Simulation summary

## orthorhombic Ti5CoPd4 (Pmm2)
r2SCAN with spin–orbit coupling results
local orbital moment on Co for spin quantisation along the a axis: 0.050 Bohr magnetons

## tetragonal TiVN2 (P4/mmm)
r2SCAN with spin–orbit coupling results
V orbital magnetic moment (spin quantization axis along b): -0.020 Bohr magnetons

## BaCoSb2 (Cmcm)
r2SCAN with spin–orbit coupling results
orbital moment of Co with magnetisation in the [−0.03 0.05 1] direction: 0.128 Bohr magnetons
orbital moment of Co with magnetisation in the [1 0.04 0] direction: 0.103 Bohr magnetons

## tetragonal BaFeRhAs2 (I-4m2)
r2SCAN with spin–orbit coupling results
orbital moment μ_L of Fe for spins parallel to the c axis: 0.042 Bohr magnetons
orbital moment μ_L of Rh for spins parallel to the c axis: 0.011 Bohr magnetons

## monoclinic NaCuCrS3 (P21/m)
r2SCAN with spin–orbit coupling results
orbital moment of Cu with magnetisation in the [1 0 0.79] direction: 0.018 Bohr magnetons
orbital moment of Cr with magnetisation in the [1 0 0.79] direction: -0.017 Bohr magnetons
Cr orbital magnetic moment (spin quantization axis along b): -0.016 Bohr magnetons

## tetragonal NbFe4Si2 (P42/mnm)
r2SCAN with spin–orbit coupling results
orbital moment μ_L of Nb for spins parallel to the c axis: 0.012 Bohr magnetons
orbital moment μ_L of Fe for spins parallel to the c axis: 0.057 Bohr magnetons
orbital moment μ_L of Si for spins parallel to the c axis: -0.001 Bohr magnetons
local orbital moment on Fe for spin quantisation along the a axis: 0.064 Bohr magnetons
local orbital moment on Si for spin quantisation along the a axis: -0.002 Bohr magnetons

## tetragonal YFe2SiB (I4mm)
r2SCAN with spin–orbit coupling results
orbital moment μ_L of Fe for spins parallel to the c axis: 0.048 Bohr magnetons
orbital moment μ_L of Si for spins parallel to the c axis: -0.002 Bohr magnetons
orbital moment μ_L of B for spins parallel to the c axis: -0.003 Bohr magnetons
local orbital moment on Fe for spin quantisation along the a axis: 0.050 Bohr magnetons
local orbital moment on Si for spin quantisation along the a axis: -0.001 Bohr magnetons
local orbital moment on B for spin quantisation along the a axis: -0.001 Bohr magnetons

## orthorhombic MnNiPdPt (Pmmm)
r2SCAN with spin–orbit coupling results
local orbital moment on Pd for spin quantisation along the a axis: 0.004 Bohr magnetons
local orbital moment on Pt for spin quantisation along the a axis: 0.081 Bohr magnetons

## SrCa2VF8 (P2/m)
r2SCAN with spin–orbit coupling results
orbital moment of V with magnetisation in the [1 0 −0.31] direction: -0.032 Bohr magnetons

## monoclinic Sr2Mn2SnO8 (C2/m)
r2SCAN with spin–orbit coupling results
orbital moment of Mn with magnetisation in the [1 0 0.08] direction: -0.016 Bohr magnetons
orbital moment of Mn with magnetisation in the [0.14 0 1] direction: -0.015 Bohr magnetons

## orthorhombic V2NiPt6 (Fmmm)
r2SCAN with spin–orbit coupling results
orbital moment μ_L of Ni for spins parallel to the c axis: -0.007 Bohr magnetons

## orthorhombic Gd2TeSe2 (Immm)
r2SCAN with spin–orbit coupling results
orbital moment of Gd with magnetisation in the [0 1 −0.13] direction: 0.019 Bohr magnetons
local orbital moment on Gd for spin quantisation along the a axis: 0.018 Bohr magnetons